## Y2TiRh3 (space group P4/mmm)
GGA-PBEsol results
in-plane ρλ product: 13.73 10⁻¹⁶ Ω m²
c-axis resistivity–mean free path product: 10.57 10⁻¹⁶ Ω m²
ν_VRH: 0.362
speed of sound (longitudinal, polycrystalline): 4.838 km/s
transverse elastic wave velocity in the polycrystal: 2.248 km/s
ΘD (elastic): 289.4 K

## Cu1 Nb2 Sn1 (space group P4/mmm)
GGA-PBEsol results
in-plane ρλ product: 12.34 10⁻¹⁶ Ω m²
c-axis resistivity–mean free path product: 13.11 10⁻¹⁶ Ω m²
ν_VRH: 0.386

## Ni1 Pd1 Si4 (space group R-3m)
GGA-PBEsol results
in-plane ρλ product: 11.46 10⁻¹⁶ Ω m²
c-axis resistivity–mean free path product: 13.84 10⁻¹⁶ Ω m²
ν_VRH: 0.429
speed of sound (longitudinal, polycrystalline): 5.799 km/s
transverse elastic wave velocity in the polycrystal: 2.039 km/s
ΘD (elastic): 283.1 K

## tungsten monosulfide (WS) (space group I4₁md), on the lattice of NbS
GGA-PBEsol results
in-plane ρλ product: 6.871 10⁻¹⁶ Ω m²
c-axis resistivity–mean free path product: 13.63 10⁻¹⁶ Ω m²

## Cu3 Ir1 Mg2 (space group R-3m)
GGA-PBEsol results
in-plane ρλ product: 11.47 10⁻¹⁶ Ω m²
c-axis resistivity–mean free path product: 13.96 10⁻¹⁶ Ω m²
ν_VRH: 0.316
speed of sound (longitudinal, polycrystalline): 4.970 km/s
transverse elastic wave velocity in the polycrystal: 2.579 km/s
ΘD (elastic): 353.7 K

## Nb1 V1 W2 (space group P4/mmm)
r²SCAN results
in-plane ρλ product: 6.267 10⁻¹⁶ Ω m²
c-axis resistivity–mean free path product: 7.022 10⁻¹⁶ Ω m²

## Au1 Hf4 Rh1 (space group P4/mmm)
GGA-PBEsol results
in-plane ρλ product: 12.56 10⁻¹⁶ Ω m²
c-axis resistivity–mean free path product: 29.77 10⁻¹⁶ Ω m²
ν_VRH: 0.323
speed of sound (longitudinal, polycrystalline): 3.984 km/s
transverse elastic wave velocity in the polycrystal: 2.038 km/s
ΘD (elastic): 254.7 K

## Pt2 Sc1 Zn3 (space group P6/mmm)
GGA-PBEsol results
in-plane ρλ product: 12.29 10⁻¹⁶ Ω m²
c-axis resistivity–mean free path product: 6.578 10⁻¹⁶ Ω m²
ν_VRH: 0.333
speed of sound (longitudinal, polycrystalline): 4.506 km/s
transverse elastic wave velocity in the polycrystal: 2.257 km/s
ΘD (elastic): 299.9 K

## Cu2 Mg1 Rh1 (space group P4/mmm)
r²SCAN results
in-plane ρλ product: 9.324 10⁻¹⁶ Ω m²
c-axis resistivity–mean free path product: 9.360 10⁻¹⁶ Ω m²

## Au1 Cu1 La2 (space group R-3m), on the lattice of La2PtAu
r²SCAN results
in-plane ρλ product: 19.16 10⁻¹⁶ Ω m²
c-axis resistivity–mean free path product: 14.78 10⁻¹⁶ Ω m²

## Au2 Pt1 (space group P-3m1)
r²SCAN results
in-plane ρλ product: 8.328 10⁻¹⁶ Ω m²
c-axis resistivity–mean free path product: 11.16 10⁻¹⁶ Ω m²

## Hf2 Mo1 (space group P-3m1)
GGA-PBEsol results
in-plane ρλ product: 10.26 10⁻¹⁶ Ω m²
c-axis resistivity–mean free path product: 8.979 10⁻¹⁶ Ω m²
ν_VRH: 0.377
speed of sound (longitudinal, polycrystalline): 3.870 km/s
transverse elastic wave velocity in the polycrystal: 1.723 km/s
ΘD (elastic): 217.4 K